Relaxed structures from a DFT study of interstitial C near the interface of amorphous Al2O3 on amorphous InGaZn4O7

They can include metastable forms and reference structures, such as a clean host or a free molecule. Learned potentials proposed many of the starting structures, and made any amorphous part.

A periodic cell (Al52CGa11In11O155Zn44, charge +2), relaxed in r2SCAN:
274
Lattice="11 0 0 0 11 0 0 0 25.5228" pbc="T T T"
O 2.171 0.277 0.052
Zn 0.533 1.298 0.124
Zn 3.572 4.298 0.106
Zn 2.463 6.761 0.066
O 5.529 3.912 0.169
Al 10.597 4.601 0.299
O 8.537 7.676 0.299
Zn 5.001 8.672 0.303
Ga 6.626 0.446 0.461
Zn 10.522 7.903 0.462
In 7.352 5.734 0.642
O 6.987 9.685 0.604
O 3.119 8.739 0.75
Zn 8.643 2.206 1.345
O 5.834 7.226 1.298
O 2.927 5.55 1.454
O 4.053 1.802 1.637
O 10.416 1.495 1.788
O 7.771 3.835 1.934
O 6.872 1.274 2.106
O 10.709 4.52 2.114
In 5.748 3.105 2.248
O 0.654 7.654 2.204
In 7.652 8.381 2.158
Zn 4.383 6.54 2.337
Zn 1.233 5.801 2.451
Zn 2.272 8.826 2.539
O 7.841 6.367 2.801
Zn 10.712 10.863 2.784
Ga 3.023 0.884 2.915
O 9.447 9.373 3.031
Zn 0.305 2.768 3.058
O 1.647 10.603 3.07
O 4.966 4.897 3.25
O 2.141 2.439 3.438
In 8.958 4.693 3.507
O 3.685 7.87 3.598
Zn 6.298 0.353 3.671
O 4.378 10.902 3.714
Zn 10.539 7.882 3.782
O 6.885 9.412 3.77
Zn 6.387 5.826 4.235
In 3.41 3.873 4.269
O 1.898 5.497 4.34
Zn 5.036 9.018 4.371
O 5.095 2.503 4.468
Ga 8.65 10.13 4.643
O 10.323 3.386 4.71
O 10.306 0.236 4.796
O 7.485 4.389 4.925
O 9.752 6.343 4.923
Zn 2.595 7.274 5.113
O 0.931 8.385 5.07
O 7.517 0.506 5.249
Zn 1.075 10.386 5.253
Zn 4.369 0.749 5.529
In 0.29 4.992 5.631
O 6.556 7.087 5.679
O 9.09 8.856 5.902
Zn 9.71 1.691 5.95
In 6.648 2.909 6.038
Ga 8.325 7.16 5.997
O 2.578 0.322 6.103
O 2.004 3.332 6.083
O 5.006 9.697 6.178
O 3.748 4.587 6.483
O 3.367 7.655 6.835
C 2.704 4.017 6.922
In 10.884 8.103 6.93
Zn 6.612 10.721 6.87
O 5.466 1.396 7.044
O 8.36 2.316 7.183
Zn 5.474 8.036 7.162
Zn 1.746 1.493 7.295
Zn 3.119 9.636 7.274
O 0.677 6.127 7.364
O 0.982 9.704 7.491
O 10.909 1.6 7.653
O 8.994 7.059 7.779
O 6.358 4.017 7.92
Zn 4.847 5.034 8.277
Zn 2.541 6.783 8.288
O 6.786 9.514 8.351
Zn 4.365 1.199 8.635
Zn 9.808 2.892 8.586
O 5.73 6.723 8.565
Zn 0.152 10.924 8.732
Zn 7.098 2.412 8.775
Ga 2.168 3.919 8.844
Zn 7.423 5.664 8.786
O 3.935 10.33 8.926
O 2.675 2.134 9
Zn 10.348 5.748 8.997
O 8.856 4.499 9.293
In 8.378 8.6 9.331
O 3.308 5.236 9.422
O 0.501 4.09 9.503
O 9.611 10.223 9.683
O 2.254 7.831 9.788
O 5.826 1.443 9.936
Zn 5.723 10.174 10.028
O 8.643 2.094 10.092
O 10.461 7.188 10.272
O 1.222 0.033 10.359
O 7.601 7.044 10.442
Zn 5.614 7.24 10.45
In 2.885 9.627 10.672
Ga 8.605 0.412 10.813
In 2.229 1.698 11.145
Ga 8.465 3.714 11.125
Ga 1.098 7.309 11.09
O 4.788 8.806 11.216
O 7.309 10.2 11.191
O 6.637 3.961 11.282
Ga 5.488 2.49 11.407
Zn 0.46 4.434 11.486
Zn 3.524 5.143 11.468
Zn 10.835 10.05 11.51
O 3.779 3.2 11.569
O 3.64 0.299 11.772
O 9.64 4.965 11.847
Zn 9.024 6.956 11.791
O 5.025 6.173 12.032
O 1.727 5.827 12.092
O 1.249 8.851 12.075
O 9.738 0.447 12.241
O 0.736 2.677 12.198
O 9.456 8.676 12.647
Zn 6.54 5.301 12.805
O 8.455 2.688 12.879
Zn 4.766 7.886 13.012
Zn 7.788 9.605 13.015
O 5.713 1.605 13.109
Ga 10.179 2.018 13.178
Al 4.204 0.522 13.402
O 8.048 6.25 13.625
Zn 0.049 8.584 13.724
Zn 9.691 5.286 13.831
O 3.038 7.542 13.899
Zn 4.312 3.276 14.047
Ga 7.133 2.428 14.132
Al 2.019 6.097 14.08
O 6.394 8.347 14.094
O 3.209 1.663 14.182
Zn 1.577 2.676 14.201
O 2.715 4.435 14.226
O 0.227 6.67 14.246
O 6.186 4.067 14.329
O 4.266 9.979 14.325
O 0.221 1.226 14.417
O 10.506 3.704 14.412
O 7.232 10.665 14.579
O 1.266 9.628 14.855
Al 7.594 7.324 14.988
Al 2.887 8.932 14.96
Al 5.826 9.769 15.251
Al 0.37 10.986 15.57
O 7.819 1.899 15.765
O 9.082 7.796 15.855
O 9.714 10.403 15.948
Al 8.144 0.19 15.972
O 4.339 5.68 16.011
O 1.822 6.017 16.007
O 4.566 3.225 16.128
Al 10.744 3.756 16.136
Al 5.894 4.779 16.055
Al 0.17 6.716 16.078
Al 2.967 4.42 16.154
O 6.808 6.378 16.222
O 1.486 3.243 16.261
O 5.333 0.16 16.538
O 10.102 5.401 16.597
O 3.207 8.421 16.605
O 6.42 8.91 16.692
O 7.387 4.15 16.977
Al 9.732 8.962 16.983
O 0.886 0.522 17.082
Al 4.822 1.776 17.1
O 0.337 8.201 17.08
O 9.84 2.84 17.265
Al 3.492 6.488 17.403
Al 1.596 1.986 17.546
Al 7.941 2.522 17.543
Al 8.536 5.365 17.541
O 7.735 0.049 17.72
Al 6.406 7.459 17.792
Al 1.929 8.657 17.831
O 3.269 1.528 17.933
O 3.061 4.713 17.935
Al 6.083 10.255 17.971
O 6.138 2.341 18.2
O 5.003 6.559 18.435
O 7.762 6.596 18.567
O 2.397 7.187 18.623
O 9.453 9.43 18.674
O 1.072 2.929 18.938
O 2.211 10.033 18.853
O 8.752 1.91 19.131
Al 10.173 3.067 19.122
O 9.154 4.572 19.096
O 5.953 8.823 19.062
Al 8.924 0.145 19.248
O 5.078 0.141 19.311
Al 3.316 0.348 19.257
Al 2.474 4.17 19.478
Al 5.704 3.093 19.717
O 3.897 3.087 20.112
O 6.418 4.685 20.055
O 1.103 5.279 20.066
Al 8.155 5.615 20.143
Al 5.159 5.926 20.077
Al 9.972 8.499 20.068
O 0.699 8.405 20.157
O 10.654 0.248 20.268
Al 1.98 6.947 20.323
Al 1.16 10.139 20.416
O 9.315 6.984 20.47
Al 4.997 8.639 20.545
O 3.54 5.568 20.647
O 7.733 10.785 20.555
Al 6.087 0.337 20.849
O 2.423 0.426 20.801
O 10.506 3.024 20.969
O 3.267 8.327 20.965
O 5.871 2.059 21.148
O 5.811 7.162 21.194
Al 0.531 4.37 21.434
O 5.246 9.985 21.634
Al 10.716 1.415 21.681
O 9.481 9.171 21.66
Al 4.227 2.606 21.842
O 8.327 5.536 22.008
O 2.13 3.772 22.091
O 1.78 6.614 22.138
Al 8.985 7.284 22.187
Al 8.361 10.46 22.236
O 0.915 10.06 22.369
O 9.208 1.096 22.531
Al 3.245 5.331 22.507
Al 2.317 0.305 22.585
Al 2.913 8.078 22.719
O 3.921 1.145 22.806
O 4.658 4.06 22.814
O 6.797 0.312 22.966
O 1.03 1.595 22.983
O 10.746 4.823 22.984
Al 5.924 7.224 23.073
O 7.61 7.883 23.059
O 4.149 6.845 23.181
Al 8.901 4.585 23.328
O 10.37 7.49 23.303
O 7.514 3.368 23.381
Al 10.568 9.306 23.377
Al 5.044 10.54 23.357
Al 7.855 1.65 23.51
O 3.218 9.836 23.494
Al 0.738 6.366 23.643
Al 1.602 3.26 23.793
O 8.912 9.915 23.919
Al 5.999 4.198 23.957
O 2.284 5.113 24.137
O 5.733 8.875 24.066
O 6.457 5.862 24.174
O 1.854 7.879 24.181
Al 7.695 8.823 24.604
O 2.966 2.711 24.787
Al 2.063 9.54 25.008
O 5.03 0.348 25.061
O 0.343 3.166 25.123
O 8.997 4.79 25.1
O 0.247 9.556 25.101
O 7.969 1.438 25.233
Al 3.615 1.303 25.515
O 0.347 6.149 25.455

A periodic cell (Al52CGa11In11O155Zn44, charge +2), relaxed in r2SCAN:
274
Lattice="11 0 0 0 11 0 0 0 25.5228" pbc="T T T"
Al 3.624 1.299 0.006
O 2.187 0.264 0.076
Zn 0.548 1.288 0.126
Zn 3.586 4.288 0.103
Zn 2.443 6.741 0.089
O 5.546 3.89 0.16
Al 10.6 4.588 0.307
O 8.548 7.664 0.302
Zn 5.006 8.653 0.295
Ga 6.654 0.423 0.443
Zn 10.528 7.896 0.468
In 7.373 5.734 0.647
O 6.997 9.662 0.589
O 3.127 8.715 0.755
Zn 8.668 2.187 1.336
O 5.841 7.215 1.298
O 2.923 5.517 1.472
O 4.028 1.817 1.657
O 10.432 1.476 1.787
O 7.825 3.825 1.952
O 6.912 1.238 2.081
O 10.708 4.5 2.122
In 5.819 3.078 2.206
O 0.656 7.639 2.198
In 7.649 8.38 2.164
Zn 4.386 6.526 2.331
Zn 1.219 5.784 2.476
Zn 2.284 8.788 2.548
O 7.842 6.363 2.808
Zn 10.704 10.835 2.769
Ga 3.004 0.824 2.893
O 9.449 9.348 3.031
Zn 0.275 2.753 3.082
O 1.633 10.555 3.056
O 5.002 4.871 3.204
O 2.092 2.342 3.495
In 8.972 4.706 3.545
O 3.707 7.849 3.606
Zn 6.282 0.442 3.709
O 4.365 10.876 3.706
Zn 10.548 7.868 3.785
O 6.89 9.457 3.753
In 3.466 3.754 4.09
Zn 6.371 5.82 4.247
O 5.294 2.429 4.338
O 1.855 5.505 4.345
Zn 5.068 9.008 4.368
Ga 8.636 10.125 4.633
O 10.297 0.237 4.779
O 10.357 3.396 4.759
O 9.76 6.352 4.947
O 7.52 4.459 5.007
Zn 2.587 7.263 5.105
O 0.931 8.4 5.068
Zn 1.069 10.398 5.235
O 7.538 0.502 5.282
Zn 4.374 0.679 5.53
In 0.314 5.01 5.692
O 6.531 7.132 5.652
O 9.072 8.859 5.909
Zn 9.695 1.675 5.953
In 6.65 2.933 6.045
Ga 8.304 7.156 5.995
O 2.554 0.37 6.075
C 3.142 4.065 6.192
O 4.997 9.703 6.179
O 3.955 4.838 6.694
O 3.335 7.696 6.829
O 2.019 3.733 6.86
In 10.865 8.137 6.919
Zn 6.61 10.717 6.871
O 5.439 1.418 7.008
O 8.357 2.324 7.191
Zn 5.417 7.999 7.156
Zn 1.756 1.555 7.257
Zn 3.084 9.655 7.282
O 0.641 6.19 7.411
O 0.974 9.732 7.488
O 10.918 1.632 7.637
O 8.934 7.062 7.789
O 6.353 3.997 7.976
Zn 2.521 6.783 8.265
O 6.76 9.533 8.367
Zn 4.857 4.947 8.51
Zn 4.364 1.22 8.612
Zn 9.789 2.917 8.58
O 5.68 6.708 8.592
Zn 0.152 10.964 8.72
Zn 7.107 2.399 8.788
Ga 2.054 3.891 8.827
Zn 7.407 5.702 8.768
O 3.914 10.36 8.919
O 2.68 2.173 8.976
Zn 10.295 5.783 9
O 8.817 4.523 9.304
In 8.36 8.63 9.335
O 3.179 5.189 9.394
O 0.408 4.079 9.497
O 9.614 10.244 9.674
O 2.299 7.816 9.802
O 5.813 1.437 9.936
Zn 5.716 10.207 10.034
O 8.643 2.107 10.098
O 1.224 0.054 10.348
O 10.459 7.211 10.276
O 7.589 7.075 10.451
Zn 5.607 7.282 10.455
In 2.882 9.64 10.665
Ga 8.612 0.426 10.818
In 2.23 1.711 11.14
Ga 8.446 3.736 11.118
Ga 1.103 7.32 11.079
O 4.789 8.84 11.23
O 7.314 10.215 11.192
O 6.615 3.963 11.29
Ga 5.481 2.484 11.412
Zn 0.43 4.446 11.487
Zn 3.486 5.138 11.478
Zn 10.836 10.06 11.496
O 3.776 3.204 11.562
O 3.634 0.312 11.774
Zn 9.015 6.975 11.791
O 9.619 4.984 11.851
O 4.995 6.178 12.011
O 1.704 5.831 12.091
O 1.247 8.864 12.063
O 9.75 0.459 12.24
O 0.737 2.693 12.194
O 9.451 8.69 12.648
Zn 6.515 5.317 12.8
O 8.45 2.696 12.874
Zn 4.751 7.891 13.01
Zn 7.779 9.609 13.014
O 5.709 1.607 13.114
Ga 10.176 2.032 13.176
Al 4.197 0.525 13.406
O 8.028 6.259 13.625
Zn 0.048 8.594 13.716
Zn 9.672 5.298 13.835
O 3.025 7.545 13.896
Ga 7.132 2.439 14.13
Zn 4.312 3.279 14.055
Al 2.005 6.101 14.079
O 6.379 8.349 14.094
O 3.206 1.67 14.186
Zn 1.576 2.684 14.196
O 2.714 4.442 14.219
O 0.215 6.681 14.244
O 6.18 4.076 14.327
O 4.256 9.983 14.328
O 0.216 1.242 14.419
O 10.501 3.719 14.407
O 7.226 10.663 14.581
O 1.26 9.636 14.849
Al 7.581 7.33 14.991
Al 2.879 8.934 14.96
Al 5.817 9.771 15.252
Al 0.366 10.995 15.566
O 7.814 1.901 15.762
O 9.072 7.801 15.856
O 9.711 10.409 15.945
Al 8.139 0.192 15.97
O 4.333 5.686 16.01
O 1.81 6.014 16.001
O 4.565 3.231 16.131
Al 10.741 3.761 16.132
Al 5.889 4.782 16.056
Al 0.161 6.721 16.075
Al 2.96 4.427 16.152
O 6.802 6.381 16.226
O 1.484 3.246 16.257
O 5.33 0.162 16.538
O 10.096 5.405 16.595
O 3.2 8.419 16.604
O 6.412 8.91 16.692
O 7.384 4.152 16.974
Al 9.729 8.967 16.979
O 0.887 0.523 17.078
Al 4.822 1.778 17.101
O 0.333 8.204 17.078
O 9.84 2.843 17.261
Al 3.494 6.49 17.407
Al 1.596 1.988 17.541
Al 7.942 2.524 17.541
Al 8.532 5.366 17.541
O 7.733 0.046 17.718
Al 6.405 7.46 17.795
Al 1.925 8.655 17.833
O 3.269 1.53 17.932
O 3.058 4.716 17.933
Al 6.081 10.255 17.971
O 6.14 2.341 18.199
O 5.004 6.557 18.438
O 7.76 6.595 18.569
O 2.397 7.187 18.625
O 9.453 9.429 18.672
O 1.073 2.929 18.934
O 2.212 10.032 18.852
O 8.755 1.907 19.127
Al 10.175 3.065 19.119
O 9.153 4.569 19.094
O 5.951 8.823 19.063
Al 8.924 0.143 19.246
O 5.078 0.143 19.31
Al 3.315 0.349 19.256
Al 2.477 4.168 19.477
Al 5.707 3.09 19.718
O 3.899 3.084 20.111
O 6.421 4.682 20.057
O 1.107 5.275 20.068
Al 8.158 5.612 20.143
Al 5.162 5.923 20.079
Al 9.974 8.496 20.064
O 0.701 8.402 20.154
O 10.657 0.243 20.265
Al 1.983 6.944 20.326
Al 1.162 10.135 20.415
O 9.321 6.979 20.466
Al 4.997 8.636 20.547
O 3.543 5.564 20.647
O 7.734 10.781 20.553
Al 6.088 0.333 20.849
O 2.424 0.424 20.8
O 10.511 3.018 20.967
O 3.267 8.323 20.97
O 5.874 2.056 21.149
O 5.815 7.16 21.193
Al 0.538 4.363 21.435
O 5.245 9.983 21.634
Al 10.722 1.409 21.678
O 9.483 9.164 21.657
Al 4.228 2.601 21.843
O 8.335 5.532 22.008
O 2.137 3.764 22.094
O 1.784 6.607 22.141
Al 8.992 7.28 22.184
Al 8.365 10.453 22.234
O 0.919 10.054 22.365
O 9.213 1.087 22.523
Al 3.251 5.325 22.51
Al 2.321 0.297 22.585
Al 2.918 8.07 22.726
O 3.926 1.137 22.804
O 4.665 4.055 22.814
O 6.801 0.307 22.966
O 1.035 1.587 22.986
O 10.754 4.815 22.985
Al 5.928 7.218 23.073
O 7.616 7.874 23.059
O 4.154 6.836 23.179
Al 8.911 4.58 23.326
O 10.376 7.484 23.302
O 7.523 3.365 23.37
Al 10.576 9.3 23.377
Al 5.046 10.537 23.359
Al 7.862 1.647 23.499
O 3.218 9.831 23.5
Al 0.743 6.359 23.645
Al 1.608 3.252 23.796
O 8.92 9.906 23.917
Al 6.011 4.193 23.951
O 2.293 5.104 24.142
O 5.732 8.869 24.058
O 6.462 5.857 24.179
O 1.86 7.866 24.189
Al 7.709 8.808 24.602
O 2.975 2.7 24.786
Al 2.073 9.528 25.018
O 5.039 0.347 25.068
O 0.351 3.156 25.127
O 9.004 4.78 25.098
O 0.256 9.551 25.1
O 7.988 1.434 25.219
O 0.349 6.136 25.456

A periodic cell (Al52CGa11In11O155Zn44, charge +3, net moment 1 μB), relaxed in r2SCAN:
274
Lattice="11 0 0 0 11 0 0 0 25.5228" pbc="T T T"
O 2.172 0.241 0.118
Zn 0.49 1.205 0.113
Al 3.586 1.293 0.08
O 5.469 3.734 0.127
Zn 3.537 4.221 0.09
O 8.573 7.765 0.235
Al 10.575 4.491 0.283
Zn 10.565 7.898 0.413
Zn 5.168 8.818 0.423
Ga 6.648 0.529 0.469
In 7.556 5.853 0.642
O 7.019 9.76 0.616
O 3.275 8.761 0.699
O 3.044 5.694 1.233
Zn 8.638 2.3 1.39
O 6.024 7.253 1.413
O 3.938 1.852 1.738
O 10.407 1.515 1.803
O 7.758 3.974 1.997
Zn 1.23 5.843 1.992
O 6.859 1.343 2.124
O 10.751 4.422 2.091
In 5.744 3.17 2.217
O 0.692 7.706 2.171
In 7.719 8.464 2.167
Zn 4.434 6.588 2.259
Zn 2.307 8.851 2.399
O 8.587 6.599 2.695
Zn 10.704 10.877 2.757
O 9.46 9.412 3.021
O 1.677 10.599 3.042
Ga 3.044 0.897 3.064
Zn 0.306 2.775 3.099
O 4.952 4.952 3.165
O 3.707 7.888 3.53
In 8.964 4.75 3.602
Zn 10.359 7.677 3.595
Zn 6.279 0.461 3.737
O 2.075 2.339 3.782
O 6.867 9.473 3.791
O 4.398 10.907 3.858
In 3.389 3.875 4.225
O 1.825 5.368 4.187
O 5.165 2.621 4.379
Zn 5.108 8.903 4.444
Zn 6.09 5.737 4.519
Ga 8.668 10.123 4.624
Zn 2.327 7.215 4.659
O 10.331 0.21 4.794
O 10.247 3.359 4.752
O 0.849 8.388 4.984
Zn 1.109 10.354 5.037
O 7.484 4.559 5.099
O 9.822 6.31 5.117
O 7.641 0.587 5.191
O 6.495 7.241 5.64
In 0.398 4.882 5.721
Zn 4.331 0.304 5.758
O 4.413 5.106 5.783
Zn 9.589 1.699 5.88
O 9.002 8.842 5.913
Ga 8.273 7.094 5.99
In 6.475 3.002 6.068
O 2.406 0.262 6.154
O 4.455 9.295 6.268
O 3.119 6.757 6.598
O 1.872 3.712 6.697
C 3.924 5.816 6.673
In 10.78 8.093 6.784
Zn 1.605 1.787 6.862
O 5.396 1.323 6.966
Zn 7.146 0.268 7.123
O 8.105 2.103 7.259
Zn 5.745 8.357 7.329
O 0.518 6.202 7.447
Zn 2.921 9.732 7.467
O 10.816 1.524 7.559
O 8.794 7.061 7.82
O 1.058 9.312 7.806
O 6.176 4.083 7.954
O 6.882 9.724 8.244
Zn 4.741 5.134 8.504
Zn 2.059 6.812 8.452
Zn 4.318 1.265 8.592
Zn 9.828 2.808 8.64
Ga 1.965 3.827 8.572
O 5.667 6.86 8.596
Zn 0.259 10.908 8.637
Zn 7.386 5.786 8.78
O 2.627 2.145 8.898
Zn 7.072 2.661 8.926
Zn 10.204 5.731 9.007
O 3.97 10.361 8.99
O 8.709 4.454 9.241
O 3.03 5.14 9.294
O 0.36 4.011 9.426
In 8.372 8.693 9.355
O 9.66 10.278 9.625
O 5.792 1.487 9.923
O 2.522 7.721 9.971
O 8.651 2.113 10.124
Zn 5.706 10.333 10.101
O 1.257 0.029 10.312
O 10.534 7.164 10.261
O 7.593 7.114 10.438
Zn 5.605 7.36 10.5
In 2.914 9.654 10.747
Ga 8.66 0.423 10.8
In 2.225 1.749 11.032
Ga 1.139 7.313 11.138
O 7.368 10.179 11.119
Ga 8.441 3.72 11.165
O 6.606 3.95 11.276
O 4.846 8.92 11.315
Ga 5.443 2.484 11.436
Zn 0.441 4.418 11.413
Zn 3.46 5.138 11.417
O 3.757 3.222 11.542
Zn 10.872 10.089 11.473
O 3.618 0.373 11.794
O 9.629 4.984 11.801
Zn 9.037 6.973 11.773
O 4.978 6.18 11.969
O 1.695 5.791 12.097
O 1.253 8.88 12.072
O 9.762 0.456 12.241
O 0.745 2.68 12.162
O 9.45 8.696 12.606
Zn 6.491 5.321 12.792
O 8.458 2.697 12.885
Zn 4.745 7.867 13.046
Zn 7.774 9.595 13.004
O 5.715 1.599 13.116
Ga 10.198 2.037 13.175
Al 4.187 0.529 13.432
O 8.03 6.248 13.598
Zn 0.017 8.611 13.721
Zn 9.683 5.292 13.806
O 3.006 7.53 13.885
Ga 7.132 2.442 14.137
Zn 4.322 3.281 14.094
Al 1.989 6.078 14.075
O 6.381 8.325 14.099
Zn 1.605 2.671 14.178
O 2.728 4.432 14.222
O 0.198 6.689 14.212
O 3.24 1.667 14.269
O 6.183 4.083 14.323
O 4.248 9.966 14.328
O 0.241 1.236 14.406
O 10.516 3.716 14.383
O 7.223 10.637 14.574
O 1.251 9.627 14.85
Al 7.59 7.307 14.986
Al 2.866 8.916 14.961
Al 5.809 9.755 15.259
Al 0.369 10.996 15.566
O 7.81 1.886 15.76
O 9.082 7.807 15.832
O 9.713 10.408 15.94
Al 8.133 0.176 15.967
O 4.334 5.698 16.02
O 1.771 5.988 15.972
Al 0.133 6.721 16.05
Al 10.747 3.765 16.114
Al 5.885 4.773 16.072
O 4.594 3.248 16.157
Al 2.943 4.443 16.156
O 6.829 6.363 16.239
O 1.487 3.244 16.252
O 5.337 0.152 16.537
O 10.071 5.402 16.565
O 3.195 8.394 16.6
O 6.385 8.888 16.705
O 7.377 4.136 16.981
Al 9.732 8.965 16.978
O 0.883 0.524 17.081
Al 4.834 1.773 17.101
O 0.328 8.187 17.071
O 9.842 2.848 17.243
Al 3.526 6.488 17.437
Al 1.603 1.985 17.53
Al 7.951 2.517 17.537
Al 8.52 5.362 17.532
O 7.734 0.015 17.716
Al 6.417 7.452 17.819
Al 1.917 8.63 17.83
O 3.276 1.528 17.927
O 3.053 4.721 17.937
Al 6.079 10.234 17.977
O 6.154 2.319 18.209
O 5.025 6.54 18.468
O 7.78 6.597 18.582
O 2.415 7.179 18.633
O 9.455 9.413 18.677
O 2.21 10.018 18.831
O 1.077 2.923 18.928
O 8.777 1.887 19.108
Al 10.181 3.064 19.099
O 9.153 4.562 19.084
O 5.969 8.807 19.095
Al 8.926 0.125 19.24
Al 3.313 0.33 19.234
O 5.074 0.119 19.306
Al 2.467 4.152 19.473
Al 5.721 3.092 19.716
O 3.915 3.103 20.115
O 6.432 4.685 20.071
O 1.109 5.276 20.067
Al 8.173 5.602 20.15
Al 5.165 5.915 20.118
O 0.704 8.382 20.126
Al 9.977 8.477 20.07
O 10.666 0.223 20.282
Al 1.979 6.934 20.327
Al 1.176 10.112 20.402
O 9.338 6.959 20.496
Al 5.002 8.636 20.578
O 7.739 10.785 20.56
O 3.538 5.58 20.674
Al 6.084 0.327 20.832
O 2.438 0.404 20.781
O 10.5 3.033 20.95
O 3.266 8.33 20.975
O 5.887 2.049 21.142
O 5.763 7.149 21.27
Al 0.518 4.379 21.433
Al 10.711 1.425 21.65
O 9.502 9.158 21.667
O 5.269 9.986 21.659
Al 4.256 2.602 21.842
O 8.316 5.529 22.025
O 2.111 3.745 22.073
O 1.773 6.622 22.16
Al 9.008 7.262 22.216
Al 8.386 10.475 22.23
O 1.004 9.94 22.343
O 9.211 1.119 22.518
Al 3.208 5.299 22.493
Al 2.348 0.278 22.56
Al 2.814 8.137 22.7
O 3.944 1.134 22.788
O 4.653 4.074 22.82
O 1.034 1.531 22.937
O 6.816 0.309 23.021
O 10.742 4.802 22.991
Al 5.931 7.236 23.134
O 7.623 7.87 23.073
Al 8.911 4.54 23.303
O 4.101 6.884 23.305
O 10.393 7.469 23.344
O 7.496 3.362 23.364
Al 10.598 9.288 23.36
Al 5.058 10.564 23.382
Al 7.873 1.656 23.529
O 3.237 9.84 23.513
Al 0.772 6.335 23.739
Al 1.576 3.188 23.761
O 8.95 9.941 23.9
Al 5.995 4.183 23.991
O 2.265 5.079 24.113
O 5.768 8.888 24.106
O 1.85 7.86 24.241
O 6.405 5.864 24.269
Al 7.716 8.876 24.576
O 2.92 2.648 24.783
Al 2.1 9.528 25.025
O 5.023 0.373 25.119
O 0.3 3.07 25.064
O 8.984 4.712 25.082
O 0.273 9.592 25.079
Zn 3.18 6.799 25.157
O 8.017 1.494 25.263
O 0.296 6.062 25.513
